{"formula": "amorphous-phase Si2N2O", "case": "reaction Si-O + HF → Si-F + H-O of one molecule with one Si-O bond, at one 1.64 Å bond picked as typical, with the attacked Si bonded to 1 O and 3 N, and the leaving O to 2 Si at an angle of 114° to the bond, at the transition state", "xc": "r2SCAN+rVV10", "remark": "a learned potential made the glass; the attacked bond doesn't fully break", "imaginary-mode wavenumber with the rest of the host held rigid [1/cm]": 430, "leaving-group distance d(Si–O_lg) at the attacked Si [Å]": 1.82, "interatomic distance from the attacked Si center to the F of the reacting molecule [Å]": 1.91, "interatomic distance between the reacting molecule's F and the migrating H [Å]": 1.37, "leaving O–transferred H separation [Å]": 1.06}
{"formula": "uncovered Mo(110) vs. NH2/NH-terminated amorphous Si3N4 (4.3 and 4.3 per nm² respectively)", "case": "initial uptake of MoO2Br2 after the inhibitor aniline (100 Pa; a full layer wherever it stays), precursor at 10 Pa", "xc": "transition-state theory on optB88-vdW//r2SCAN+rVV10 (no better than guessing on published processes)", "remark": "r2SCAN+rVV10 missed its lab check on sticking probabilities; first steps on ideal surfaces, not a film's selectivity; one patch of a glass that a learned potential made; the slab has a lower form; this approach missed its lab check on selectivity", "orders of magnitude by which uptake on Mo(110) is faster than on Si3N4 at 250 °C": -9.9, "orders of magnitude by which uptake on Mo(110) is faster than on Si3N4 at 400 °C": -8.8, "orders of magnitude by which uptake on Mo(110) is faster than on Si3N4 at 550 °C": -8.0}
{"formula": "zirconium(IV) oxide", "sg": "No. 29", "case": "bismuth on the zirconium site", "xc": "r2SCAN with HSE06 band edges", "remark": "a further charge may be stable; this method missed its lab check", "highest stable charge state [e]": 1, "lowest thermodynamically stable charge state [e]": -1}
{"formula": "the gas-phase oxidative addition WCp2 + SiH4 → WH(SiH3)Cp2", "xc": "ωB97X-D3(BJ)", "net charge on the W atom in reactant 1 by Hirshfeld partitioning [e]": 0.20, "internuclear distance of the reacting Si–H bond in the second reactant [Å]": 1.48, "Mayer bond order of the reacting Si-H bond in the second reactant": 0.96, "q_Hirshfeld(Si) in reactant 2 [e]": 0.29}
{"formula": "amorphous oxide with a metal composition of In:Ga:Zn = 2:2:1", "case": "Zn atom (bonded to 4 O at 1.92 to 1.99 Å), defect-free, quenched sample 4", "xc": "r2SCAN meta-GGA", "remark": "such values missed their lab check; a learned potential made the glass", "C_Q(⁶⁷Zn) [MHz]": 18.4, "asymmetry η_Q of the quadrupole coupling tensor": 0.29}
{"formula": "copper dialuminide", "sg": "No. 140", "case": "vacancy on the copper sublattice", "xc": "r2SCAN + transition-state theory with r2SCAN vibrations", "remark": "this method missed its lab check on diffusion in compounds", "log10 of the defect diffusion coefficient along the c axis in cm²/s at 300 °C": -9.3}
{"formula": "β-Si3N4(0001) with no adsorbed species", "case": "band of the twist of CH2 bonded to C and N (mixed with the wag of CH2 bonded to C and N; the higher in wavenumber of 2 such; 3 modes per cell) at the reacting site after the step Hf(NEtMe)4 → Hf(NEtMe)3* + NEtMe*, 1.5 nm² cell", "xc": "rev-vdW-DF2", "remark": "such values missed their lab check in r2SCAN+rVV10; the product may have lower forms", "intensity-weighted mean harmonic frequency [1/cm]": 1293}
{"formula": "amorphous InGaZnO4 of low density (5.24 g/cm³)", "case": "Ga atom (neighbours O at 1.84, 1.88 and 1.91 Å; nearest metal Zn at 2.68 Å; 1.57 Å from the defect) with the most spin in its sphere at an O vacancy (charge +1; the missing O was bonded to 1 In, 1 Ga and 1 Zn; nearest metals Ga at 1.6 Å, Zn at 2.4 Å, In at 3.3 Å, Zn at 3.3 Å and Zn at 3.4 Å)", "xc": "LAK on r2SCAN geometries", "remark": "not checked against measurements; a learned potential made the glass; the isotropic part lacks core polarization; this form is never the stable one in HSE06", "isotropic component of the ⁶⁹Ga hyperfine coupling tensor [MHz]": 2588, "smallest-magnitude principal value of the ⁶⁹Ga hyperfine tensor [MHz]": 2510, "intermediate-magnitude principal value of the ⁶⁹Ga hyperfine tensor [MHz]": 2515, "principal value of A(⁶⁹Ga) with the largest magnitude [MHz]": 2738}